First-principles data

At the PBE level, N2 O1 Si2 (space group Cmc2₁) (uniaxial strain ∥ [100]: +2%) shows a strain energy of 4.064 meV atom⁻¹ and a uniaxial stress (tension positive) of 5.551 GPa. According to SevenNet-l3i5 (machine-learned potential), zinc-blende SiC (uniaxial strain ∥ [110]: -1.5%) has a strain energy of 2.400 meV atom⁻¹ and a uniaxial stress (tension positive) of -4.868 GPa.